compound; space group; case; functional; remark; result; experiment
Cd4SnS5; I4/mmm; on the lattice of Pb4SnS5; HSEsol; -; near-Fermi-level density of states (DOS, window half-width ≈ 0.2 eV) 0.059 states/eV per atom; -
ScKF4; P4/mmm; on the lattice of ScAgF4; DFT (PBEsol); -; computed Eg 5.27 eV; -
Co4Ga3Ge; P4/mmm; -; HSE06 hybrid DFT; doubtful; atomic volume 11.9 A^3/atom; -
orthorhombic OsPt5; Cmmm, no. 65; -; DFT (PBEsol); -; lowest zone-centre optic mode frequency (negative when imaginary) 98.92 cm^-1; -
tetragonal CeO4Sn; P4/mmm, no. 123; 1 + 1 superlattice; DFT-LDA; -; me* 0.28 m₀; -
orthorhombic La2MgPt2; Immm, no. 71; -; MS-B86bl; -; near-Fermi-level density of states (DOS, window half-width ≈ 0.2 eV) 0.630 states/eV per atom; -
tetragonal RhRuSn4; I422, no. 97; -; r2SCAN meta-GGA; -; highest Γ-point phonon frequency of the simulation cell 230.7 cm^-1; -
rhombohedral C7Hf3Si4; R3m, no. 160; -; r2SCAN meta-GGA; doubtful; me* 0.63 m₀; -
orthorhombic Ba2F6Pb; Immm, no. 71; +1.6% biaxial strain in the (010) plane; DFT (PBEsol); without LO-TO splitting; maximum zone-center phonon frequency (no LO-TO splitting) 304 cm^-1; -
Ru3Pt2Ni; P4/mmm; -; SCAN; -; near-Fermi-level density of states (DOS, window half-width ≈ 0.2 eV) 1.133 states/eV per atom; -
Cu2HgSiSeTe3; Cm; -; r2SCAN+rVV10; doubtful: it includes the strain energy of another functional's geometry; E_form -0.17 eV per atom; -
Ga2BiAsO8; Cmmm; on the lattice of Ga2BiSbO8; r2SCAN meta-GGA; -; "avg. NN distance rNN 1.943 Å; average distance from the As site to its 6 nearest neighbors 1.885 Å"; -
Ag2SnTeO6; R3; -; HSE06 hybrid DFT; -; lowest zone-centre optic mode frequency (negative when imaginary) 71.24 cm^-1; -
rhombohedral GeNaSb; R3m, no. 160; -; DFT-LDA; -; "elastic stiffness constant C44 12.84 GPa; Poisson's ratio νH in the Hill approximation 0.272; speed of sound (longitudinal, polycrystalline) 3.516 km/s; transverse wave speed cT in a polycrystalline solid 1.968 km/s; elastic Debye temperature θD 218.4 K"; -
rhombohedral AlCTi2; R-3m, no. 166; -; HSE06 hybrid DFT; doubtful: it includes the strain energy of another functional's geometry; energy difference ΔE with respect to the P63/mmc phase 54.53 meV atom⁻¹; -
B1 CdSe; -; -; r2SCAN meta-GGA; -; "lattice constant a 5.686 Å; density 6.917 g/cm³; avg. NN distance rNN 2.843 Å; minimum first-shell distance around Cd 2.843 Å; d_max from Cd to its first coordination shell 2.843 Å"; CdSe (wurtzite, P63mc): density 5.6738 g/cm³ (298 K, X-ray density)
fcc Cu; -; -; vdW-DF2; -; "near-Fermi-level density of states (DOS, window half-width ≈ 0.2 eV) 0.295 states/eV per atom; mean Fermi velocity ⟨vF⟩ 11.59 10⁵ m/s; polarization-averaged intraband plasma energy 9.013 eV; orientation-averaged ρλ product 7.089 10⁻¹⁶ Ω m²"; plasma energy 9.3 eV (bulk)
tetragonal Al2GaIn2Sb5; I-4m2, no. 119; -; DFT-LDA; -; atomic volume 30.3 A^3/atom; -
tetragonal Ge2MgPtSr; I-4m2, no. 119; -; PET-OMat-S (machine-learned potential); -; lowest zone-centre optic mode frequency (negative when imaginary) 75.70 cm^-1; -
trigonal AuNiPb2; P-3m1, no. 164; -; HSE06 hybrid DFT; without LO-TO splitting; maximum zone-center phonon frequency (no LO-TO splitting) 197 cm^-1; -
trigonal SSe7TiZr3; P3m1, no. 156; +1% biaxial strain in the (0001) plane; rVV10; -; "strain energy 1.808 meV atom⁻¹; mean in-plane normal stress in the tension-positive convention 1.190 GPa"; -
β-HfMo2O8; -; -3% uniaxial strain along [100]; DFT (PBEsol); -; "strain energy 3.297 meV atom⁻¹; stress along the uniaxial loading direction (positive for tension) -2.513 GPa"; -
cubic Co3FeMn4; Im-3m, no. 229; -; r2SCAN meta-GGA; doubtful; computed Eg 0.00 eV; -
tetragonal AgCuIn2Te4; I-42m, no. 121; -1% biaxial strain in the (001) plane; r2SCAN meta-GGA; -; computed smallest direct gap 0.239 eV; -